DFT results

At the r2SCAN + harmonic transition-state theory level, an O dangling bond (backed by one Si) near the interface of SiO2 on Si(001) (model 2) (3.4 Å into the amorphous SiO2 from interface 2, total charge 0, reaction: O-H + H′2 → O-H′ + HH′) (remark: one path at one site in one model; only H's modes are counted; no tunnelling; the same calculation in HSE06 missed its lab check) shows a forward kinetic isotope effect, k_H/k_D, at 125 °C of 3.2, a forward kinetic isotope effect, k_H/k_D, at 400 °C of 2.5, a deuterium kinetic isotope effect (k_H/k_D) for the backward reaction at 125 °C of 3.1 and a deuterium kinetic isotope effect (k_H/k_D) for the backward reaction at 400 °C of 2.5.

At the r2SCAN + harmonic transition-state theory level, a threefold-coordinated Si atom with one dangling bond and three O neighbours, near the interface between SiO2 and Si0.75Ge0.25(001) strained to the Si lattice (3.6 Å into the amorphous SiO2 from interface 2, total charge 0, reaction: Si-Cl + H2O → Si-OH + HCl) (remark: one path at one site in one model; the reactants have a lower arrangement; only H's modes are counted, with one too many at the saddle; no tunnelling; not checked against measurements) shows a forward kinetic isotope effect, k_H/k_D, at 125 °C of 1.1 and a forward kinetic isotope effect, k_H/k_D, at 400 °C of 1.0.

According to r2SCAN + harmonic transition-state theory, V_O near the a-SiO2/a-InGaZnO4 interface (6.4 Å into the amorphous InGaZnO4 from interface 1, total charge 0, reaction: the O vacancy + H2 → 2 H on its cations) (remark: one path at one site in one model; may include a change elsewhere in the stack; the reactants have a lower arrangement; only H's modes are counted, with one too many at the saddle; no tunnelling; not checked against measurements) has a forward kinetic isotope effect, k_H/k_D, at 125 °C of 1.7 and a forward kinetic isotope effect, k_H/k_D, at 400 °C of 1.5.

At the r2SCAN + harmonic transition-state theory level, As_2O≡Ga• near Al2O3 on cation-terminated In0.5Ga0.5As(001) (0.5 Å into the In0.5Ga0.5As from interface 1, the upper cation-terminated (001) face of In0.5Ga0.5As against Al2O3, total charge 0, reaction: Ga• + H2O → Ga-OH + H) (remark: one path at one site in one model; the released atom ends up bonded, not free; the reactants have a lower arrangement; only H's modes are counted; no tunnelling; not checked against measurements) shows a forward kinetic isotope effect, k_H/k_D, at 125 °C of 5.0 and a forward kinetic isotope effect, k_H/k_D, at 400 °C of 2.6.